At the WC level, Al3ZnZr2 (P63/mmc, no. 194) shows a density of states within about 0.4 eV of the Fermi level of 0.568 states/eV per atom.
According to SG4, BaSrCoPdN (Imma) has a density of states within about 0.4 eV of the Fermi level of 0.480 states/eV per atom.
At the vdW-DF2 level, NbNiRuW (P-1, no. 2) shows a density of states within about 0.4 eV of the Fermi level of 0.767 states/eV per atom.
According to r²SCAN+D3(BJ)-ATM+SOC, As2Bi4GaIn5 (C2, no. 5) has a density of states within about 0.4 eV of the Fermi level of 0.090 states/eV per atom.
According to r²SCAN, MgN2Ti3 (P63/mmc, no. 194) has a density of states within about 0.4 eV of the Fermi level of 0.514 states/eV per atom.
At the vdW-DF-cx level, NbZr3Ti2N6 (P-3m1) shows a density of states within about 0.4 eV of the Fermi level of 0.390 states/eV per atom.
At the SCAN+rVV10 level, SiTaTe (P4/nmm, no. 129) shows a density of states within about 0.4 eV of the Fermi level of 0.413 states/eV per atom.
According to HSE, PSSc2 (P4/mmm, no. 123) has a density of states within about 0.4 eV of the Fermi level of 0.274 states/eV per atom.
According to r²SCAN, MgMnPt2 (Pmmm, no. 47) (+1.5% uniaxial strain parallel to [110]) has a density of states within about 0.4 eV of the Fermi level of 0.276 states/eV per atom, a highest zone-centre vibration of the computed cell of 299.9 cm⁻¹, a largest spin moment on one atom of 4.218 μB, an energy relative to the unstrained cell of 1.434 meV/atom and a uniaxial stress, positive in tension of 2.093 GPa.
According to rVV10, CoPt4 (I4/m) has a density of states within about 0.4 eV of the Fermi level of 1.399 states/eV per atom, a spin polarisation near the Fermi level of -29.51 % and a largest spin moment on one atom of 2.004 μB.
According to GGA-PBEsol, Sc6NiRu2Ir3 (C2/m) (+3% uniaxial strain along [010], other dimensions held) has a density of states within about 0.4 eV of the Fermi level of 0.369 states/eV per atom, an energy relative to the unstrained cell of 11.70 meV/atom and a uniaxial stress, positive in tension of 7.499 GPa.
According to SG4, Ga2InMg9 (P4/mmm, no. 123) has a density of states within about 0.4 eV of the Fermi level of 0.402 states/eV per atom.
According to r²SCAN, In6SbAs5 (Cm) has a density of states within about 0.4 eV of the Fermi level of 0.059 states/eV per atom.
At the WC level, Ge2Pt (Pnnm, no. 58) shows a density of states within about 0.4 eV of the Fermi level of 0.384 states/eV per atom.
At the HSE level, AgGe2LaMg (F222, no. 22) shows a density of states within about 0.4 eV of the Fermi level of 0.371 states/eV per atom and a highest zone-centre vibration of the computed cell of 267.1 cm⁻¹.
At the MS0 level, Cu3Pt (Pm-3m, no. 221) shows a density of states within about 0.4 eV of the Fermi level of 0.503 states/eV per atom.
According to r²SCAN, GeMg2Pd2Sn3Sr2 (C2, no. 5) has a density of states within about 0.4 eV of the Fermi level of 0.392 states/eV per atom, a highest zone-centre vibration of the computed cell of 289.8 cm⁻¹ and an energy of mixing from SrMgPdGe2 and SrMgPdSn2 in the I-4m2 structure of -1.408 meV/atom.
At the vdW-DF-cx level, As4Ca3Cu2Sn2 (P-3m1, no. 164) shows a density of states within about 0.4 eV of the Fermi level of 0.130 states/eV per atom.
At the HSE level, LaY3Fe4C4 (I4mm) shows a density of states within about 0.4 eV of the Fermi level of 0.456 states/eV per atom.
At the GFN1-xTB (tight binding) level, GeSi5C5Sn (P3m1) (at 5 GPa) shows a density of states within about 0.4 eV of the Fermi level of 0.083 states/eV per atom.
According to HSE, AuV (P2/m, no. 10) (remark: doubtful: the cells may differ in a second way, such as a distortion that only some of them made, so their differences needn't come from the stated change) has a density of states within about 0.4 eV of the Fermi level of 0.592 states/eV per atom and a highest zone-centre vibration of the computed cell of 257.4 cm⁻¹.
According to SCAN, GeMg4Mn4Si3 (I4mm, no. 107) (remark: not the ground state) has a density of states within about 0.4 eV of the Fermi level of 0.513 states/eV per atom, a spin polarisation near the Fermi level of -21.06 % and a largest spin moment on one atom of 2.652 μB.
At the revTPSS level, Re3S5Te (Cm, no. 8) shows a density of states within about 0.4 eV of the Fermi level of 0.493 states/eV per atom.
At the HSE level, Au4MgSn (F-43m, no. 216) shows a density of states within about 0.4 eV of the Fermi level of 0.267 states/eV per atom.